First-principles data

With HSE06 hybrid DFT, we obtain for Rb₂KInI₄ [No. 10] a formation enthalpy of -1.42 eV per atom. Calculations on zinc indium selenide (ZnIn₂Se₄) [No. 227] with DFT (PBEsol) yield a formation enthalpy of -0.53 eV per atom.